Calculated properties

When a surface Ru atom (bonded to H and 9 Ru; 1.2 Å below the adsorbate-free surface's top heavy atom; one of 2 alike) beside intact adsorbed SiMe3(NEt2) on Ru(0001) surface with a 1/4 ML p(2×2) oxygen adlayer in hcp hollow sites (at a coverage of 0.99/nm²) is calculated with r2SCAN+rVV10, the Ru–H bond length is 2.03 angstrom, the min. Ru-Ru bond distance is 2.56 angstrom and the largest bond length d(Ru–Ru) is 2.71 angstrom.